crystal; symmetry; theory; result; experimental value
MAB phase AlMo2B2; -; DFT-r2SCAN; "density 7.23 g/cm³; energy above competing phases 23 meV/atom; cohesive energy 5.91 eV/atom; states at Fermi level 0.37 per eV per atom"; -
Th3C2N; P-3m1; DFT-r2SCAN; "density 10.80 g/cm³; energy above competing phases 0 meV/atom; cohesive energy 7.18 eV/atom; states at Fermi level 0.27 per eV per atom"; -
SnTlF3; Cc; rev-vdW-DF2; "density 6.33 g/cm³; energy above competing phases 9 meV/atom"; -
TiGe; Cmcm; DFT-r2SCAN; "density 6.26 g/cm³; energy above competing phases 39 meV/atom; cohesive energy 4.90 eV/atom; states at Fermi level 0.45 per eV per atom"; TiGe (orthorhombic, Pmm2): density 5.86 g/cm³
Pb2OF2; P42/nmc; DFT-r2SCAN; "density 8.08 g/cm³; energy above competing phases -12 meV/atom; cohesive energy 4.09 eV/atom"; density 8.16 g/cm³ (single crystal, measured density)
IrSrSi; P213; DFT-r2SCAN; "density 7.52 g/cm³; energy above competing phases 33 meV/atom; cohesive energy 5.32 eV/atom; states at Fermi level 0.70 per eV per atom"; -
AlBe2AsSe2; Pmn21; DFT-r2SCAN; "density 4.02 g/cm³; energy above competing phases 47 meV/atom; cohesive energy 3.97 eV/atom"; -
GaLiF4; Cmmm; DFT-r2SCAN; "density 4.06 g/cm³; cohesive energy 4.33 eV/atom"; -
TiSCl; Pmmn; vdW-DF3-opt2; "density 3.32 g/cm³; energy above competing phases 14 meV/atom; states at Fermi level 0.51 per eV per atom"; -
InThLa2; P4/mmm; DFT-r2SCAN; "density 8.18 g/cm³; energy above competing phases 83 meV/atom; cohesive energy 4.34 eV/atom; states at Fermi level 1.33 per eV per atom"; -
Th2As3S; P4mm; DFT-r2SCAN; "density 8.51 g/cm³; energy above competing phases -31 meV/atom; cohesive energy 5.43 eV/atom; states at Fermi level 0.22 per eV per atom"; -
MgLa3O; Pm-3m; DFT-r2SCAN; "density 5.65 g/cm³; energy above competing phases -36 meV/atom; cohesive energy 4.58 eV/atom; states at Fermi level 0.71 per eV per atom"; -